{"formula": "zinc oxide", "case": "nitrogen dopant on an oxygen site (N(O)), charge 0, spin 1/2, about Cs symmetry, nucleus: Zn with 1 N at 1.96 Å and 3 O at 1.97 to 1.99 Å, 1.96 Å from the atom with the most spin", "xc": "DFT-HSE06", "remark": "its structure isn't quite that of the measured centre; the isotropic part lacks core polarization", "zinc-67 hyperfine interaction along the principal axis of weakest coupling [MHz]": -6.43, "principal component of A(⁶⁷Zn) with the second-largest absolute value [MHz]": -18.4, "largest-magnitude principal value of the ⁶⁷Zn hyperfine tensor [MHz]": -19.3}